Simulation summary

formula, space group, system, functional, remark, result, experiment
K5CuSb2, R-3m, "Ni substituting for Cu, 1 in 4", DFT-PBEsol, -, substitution energy 0.8 eV, -
RuIr4, I4/m, "(110) surface, 8.5 Å film", DFT-HSE06, doubtful: it includes the strain energy of another functional's geometry, surface energy per unit area 3.7 J/m², -
tetragonal Ti2IrNiCu2Al2, P-4m2, "neutral antisite Ni on the Cu sublattice (site 2 of 2), 32-site supercell, all Δμ = 0 relative to the elemental phases", DFT-r2SCAN, -, E_form -0.5 eV, -
monoclinic ordered Si0.5Ge0.4Sn0.1, Cm, -, LC-ωPBE, -, calculated largest gap near E_F 4.738 eV; calculated HOMO-LUMO gap 4.738 eV, -
monoclinic ruthenium zinc silicide Ru6ZnSi5, C2/m, "neutral antisite Zn on the Si sublattice (site 2 of 3), 24-site supercell, all Δμ = 0 relative to the elemental phases", PET-MAD-S 1.6 (machine-learned potential), -, E_form 1.1 eV, -
SnSeTe, Pnma, "(001) surface, 8.8 Å film", DFT-r2SCAN, -, calculated bandgap 0.0 eV, -
Fe-Co-Pd compound Fe2Co2Pd, -, "(101)-oriented film, approximately 11 Å thick, indexed in the ordered unit cell, with Pt on the outermost Co sites", DFT-PBEsol, "doubtful: the cells may differ in a second way, such as a distortion that only some of them made, so their differences needn't come from the stated change", D(E) averaged from about 0.2 eV below to about 0.2 eV above E_F 0.764 states/eV per atom; DOS spin polarization near E_F -48.22 %, -
orthorhombic ordered PtIn0.75Ga0.25, Fmmm, -, DFT-r2SCAN, "doubtful: the cells may differ in a second way, such as a distortion that only some of them made, so their differences needn't come from the stated change", unit-cell parameter a 6.476 Å; cell parameter along the b axis 6.261 Å, -
cubic V-Mo compound VMo (110) surface, Pm-3m, 10.7 Å thick film, DFT-r2SCAN, -, average distance from each atom to its closest neighbor 2.605 Å; film thickness (nucleus to nucleus) 8.618 Å; min. internuclear distance 2.554 Å, -
orthorhombic CdGaNO, Pca21, -, SOGGA, doubtful: it includes the strain energy of another functional's geometry, enthalpy of formation -0.8 eV per atom, -
monoclinic lutetium orthovanadate (LuVO4), C2/c, "Lu-site Ir, 1 out of 4", DFT-HSE06, -, calculated largest gap near E_F 2.686 eV; calculated HOMO-LUMO gap 2.686 eV, undoped LuVO4 (I41/amd): band gap = 3.8 eV (single crystal)
monoclinic Si2CN4, Pc, "Si-site Fe, 1 out of 8", DFT (LDA), doubtful: it includes the strain energy of another functional's geometry, substitution energy 5.7 eV, -
Ca-Sc-Pd compound Ca2ScPd3, -, "(101)-oriented film, approximately 10 Å thick, indexed in the ordered unit cell, with La on the outermost Ca sites", DFT (LDA), -, WF 3.3 eV, -
Sc3InN4, Pm-3m, "C substituting for N (next to 6 Sc), 6.25% C", DFT-r2SCAN, doubtful, net μ_spin per cell 0.412 μB; largest local spin magnetic moment μ_spin 0.071 μB, -
rhombohedral ordered PbS0.25Se0.25Te0.5, R-3m, "neutral Pb-site vacancy (next to 3 Se and 3 Te), 32-site supercell, all Δμ = 0 relative to the elemental phases", DFT-r2SCAN, -, E_form 2.4 eV, -
Ba3Au2Zn2P4, P-3m1, "Cu substituting for Zn, 1 in 8", DFT-PBEsol, -, D(E) averaged from about 0.4 eV below to about 0.4 eV above E_F 0.134 states/eV per atom, -